Simulation summary

## HfTi3O8 (C222), +1.5% uniaxial strain along [100]
GFN1-xTB (tight binding) results
calculated minimum direct energy gap: 1.616 eV

## PdAs6H12O4 (C2/m)
rev-vdW-DF2 results
remark: doubtful
conduction-band effective mass: 1.80 m0

## Li2N2Zr (P-3m1)
GW (G0W0 from PBE) results
calculated bandgap: 2.5 eV

## Pd3Au3Sn2 (Pmm2), -1.6% biaxial strain in the (001) plane
PET-OMat-S (machine-learned potential) results
volume: 18 Å3/atom